| Formula | Symmetry | experiment | Method | Remark | Result |
|---|---|---|---|---|---|
| La₂Ni₂Ge | Immm, #71 | - | r²SCAN | - | intensity reflection coefficient at 450 nm 53 %; intensity reflection coefficient at 550 nm 53 %; intensity reflection coefficient at 633 nm 52 %; intensity reflection coefficient at 650 nm 53 % |
| LiAg2IrF8 | P2/m | - | r²SCAN+rVV10 shifted to the HSE06 gap | - | nb(589 nm) 0.61; refractive index n at 49° from [100] (λ = 589 nm) 0.98; principal refractive index at 589 nm (axis inclined 41° to c) 1.24 |
| Pd₄Cu₃Ag₂ | C2/m, #12 | - | r²SCAN | - | unscreened Drude plasma energy 5.66 eV; minimum unscreened plasma energy over polarizations 5.36 eV; plasmonic quality factor −ε1/ε2 at 633 nm 0.49; percentage of solar radiation absorbed by an opaque slab 35 %; T_lum (film thickness 10 nm) 29 %; width of the hyperbolic region 0.00 eV |
| Rb₂SnI₂Br₂ | I4/mmm, #139 | - | HSE06 | - | calculated minimum direct energy gap 1.44 eV; calculated Eg (with SOC) 1.25 eV; calculated min. direct gap (incl. SOC) 1.25 eV |
| KCrVCl₆ | P3̄1c, #163 | - | r²SCAN+U+rVV10 shifted to the HSE06 gap | - | RI (long-wavelength limit) 1.84; optical permittivity ε_opt 3.37; 589 nm refractive index 2.61; birefringence in the long-wavelength limit 0.113; refractive-index anisotropy at 589 nm 1.195; photon energy at which the direct absorption coefficient reaches 1 μm⁻¹ 2.00 eV |
| CoTa₄Te₄ | Pbam, #55 | - | r²SCAN+rVV10 | - | average volume per atom 26 A^3/atom |
| YbCdGe | P6̄2m, #189 | - | r²SCAN | - | ρλ product along the least favorable axis 214 ×10⁻¹⁶ Ω m² |
| La₂CeYN₄ | P2/m, #10 | - | r²SCAN | - | interband imaginary permittivity ε″ at 0.5 eV 6.1; interband imaginary permittivity ε″ at 0.75 eV 7.6; interband imaginary permittivity ε″ at 1 eV 13; interband imaginary permittivity ε″ at 1.25 eV 9.6; interband imaginary permittivity ε″ at 1.5 eV 2.4; interband imaginary permittivity ε″ at 2 eV 2.4 |
| Sr₂Mg₅As₃N₂ | I4/mmm, #139 | - | r²SCAN | metallic, and in good metals electrons carry most of the heat | ratio of bulk to shear moduli (K/G) 1.45; speed of longitudinal sound waves 5.68 km s⁻¹; vt 3.41 km s⁻¹; average sound speed v_avg 3.77 km s⁻¹; Debye temperature θD 423 K; lower limit of lattice thermal conductivity 0.99 W/m·K |
| BaYPdTe₃ | Cmcm, #63 | - | r²SCAN+rVV10 | - | mean energy of the filled tellurium 5s states measured from the Fermi level -10.84 eV; Te 5p orbital occupancy per atom 4.7; mean energy of the filled tellurium 5p states measured from the Fermi level -2.47 eV |
| ZnFeSi₄O₁₀ | P4/ncc, #130 | - | HSE06 | - | largest absolute integrated magnetization in any Fe atomic sphere 3.49 Bohr magnetons |
| Ba2InBiAs | P21/m | - | r²SCAN+rVV10 | - | PDOS(EF) of barium 5d orbitals per eV per atom of Ba 0.41; PDOS(EF) of indium 5s orbitals per eV per atom of In 0.13; PDOS(EF) of indium 5p orbitals per eV per atom of In 0.52; PDOS(EF) of bismuth 6s orbitals per eV per atom of Bi 0.030; PDOS(EF) of bismuth 6p orbitals per eV per atom of Bi 0.34; PDOS(EF) of arsenic 4s orbitals per eV per atom of As 0.008 |
| C₇H₁₁NOS | P1̄, #2 | - | r²SCAN+rVV10 | - | C 2p orbital occupancy per atom 2.8; C 2p-band center vs. VBM (occupied states) -5.21 eV; H 1s orbital occupancy per atom 0.7; H 1s-band center vs. VBM (occupied states) -5.65 eV; O 2p orbital occupancy per atom 4.7; O 2p-band center vs. VBM (occupied states) -3.31 eV |
| CsBiMnCl6 | P312 | - | r²SCAN+U+rVV10 | - | in-plane (ab) electron effective mass 1.4 m₀; electron m* (∥ c) 4.0 m₀ |
| La₄PTe₃ | Cmmm, #65 | - | r²SCAN+rVV10 | - | average volume per atom 32 A^3/atom |
| CsRbK₄Bi₂ | P6̄m2, #187 | - | HSE06 | - | calculated minimum direct energy gap 0.35 eV; calculated Eg (with SOC) 0.00 eV |
| SrAu₂Zn₉ | I4₁/amd, #141 | - | r²SCAN | - | average volume per atom 17 A^3/atom |
| ScCrFe | C2/m, #12 | - | r²SCAN | - | mean Bader basin volume V_Bader of Sc 11.7 Å³; mean Bader basin volume V_Bader of Cr 17.0 Å³; mean Bader basin volume V_Bader of Fe 18.8 Å³ |
| LaP₃O₉·3H₂O | P6̄, #174 | - | r²SCAN shifted to the HSE06 gap | - | RI (long-wavelength limit) 1.56; optical permittivity ε_opt 2.43; 589 nm refractive index 1.57; birefringence in the long-wavelength limit 0.050; refractive-index anisotropy at 589 nm 0.051; Abbe coefficient 85 |
| NaSbS2 | C2/m | NaSbS2 (β, NaCl type, high-temperature modification, Fm-3m): density 3.6 g/cm³ (X-ray density) | r²SCAN | - | crystallographic density Dx 3.68 g/cm³ |
| Ca₂NiPtSn₄ | Amm2, #38 | - | r²SCAN | - | Ni 3d orbital occupancy per atom 9.0; mean energy of the filled nickel 3d states measured from the Fermi level -1.96 eV; Pt 5d orbital occupancy per atom 9.1; mean energy of the filled platinum 5d states measured from the Fermi level -3.87 eV; Sn 5s orbital occupancy per atom 1.6; mean energy of the filled tin 5s states measured from the Fermi level -7.62 eV |
| RbAm₂Cl₈ | C2/m, #12 | - | r²SCAN+rVV10 | - | net magnetic moment μ 1.0 Bohr magnetons per atom |
| LaRhAsF | P4/nmm | - | r²SCAN | - | As 4s orbital occupancy per atom 1.5; mean energy of the filled arsenic 4s states measured from the Fermi level -12.02 eV; As 4p orbital occupancy per atom 3.5; mean energy of the filled arsenic 4p states measured from the Fermi level -4.18 eV; F 2p orbital occupancy per atom 5.5; mean energy of the filled fluorine 2p states measured from the Fermi level -7.41 eV |
| V₆NiSi | Pm3̄, #200 | - | r²SCAN | - | net magnetic moment μ 0.3 Bohr magnetons per atom |
| Ag₄CuF₆ | P4/mnc, #128 | - | HSE06 | - | calculated band gap Eg 2.4 eV |
| marcasite-type iron diphosphide | Pnnm, #58 | - | r²SCAN | - | average volume per atom 13 A^3/atom |
| Cs₃Sm₂TmSe₆ | C2/m, #12 | - | r²SCAN+rVV10 | - | me*[010] 0.44 m₀; electron effective mass along [100] 0.44 m₀; effective mass of electrons along the ab-plane normal 0.58 m₀ |
| Tl2CeSb2Se6 | C2/m | - | r²SCAN+rVV10 | - | thallium electric field gradient (Vzz) -6.85 ×10²¹ V/m²; electric field gradient asymmetry η at the thallium nucleus 0.20; antimony electric field gradient (Vzz) -2.52 ×10²¹ V/m²; electric field gradient asymmetry η at the antimony nucleus 0.04; magnitude of CQ(Sb) 33.1 MHz; highest ν_NQR(Sb) 9.92 MHz |
| Ba₂ZrMoO₆ | I4/mmm, #139 | - | r²SCAN+U | - | energy offset ΔE to the next same-spin valence band 0.00 eV |
| Ce₂Ni₇P₄ | Pmn2₁, #31 | - | r²SCAN | - | ΔEf -0.9 eV atom⁻¹ |
| Nb₈Sn₂Ge | C2/m, #12 | - | r²SCAN | - | calculated band gap Eg 0.0 eV |
| CrAmO3 | Pnma | - | r²SCAN+U | - | abs(m_spin) on Cr (SOC) 2.36 Bohr magnetons; abs(m_spin) on Am (SOC) 5.26 Bohr magnetons; total ms (with SOC) 5.83 μB per formula unit |